GeVO4 in I41md; r2SCAN+U; maximum local magnetic moment 0.82 Bohr magnetons; magnetization 0.00 T; energetic preference for ferromagnetism over the lowest-lying alternative ordering -2 meV per magnetic atom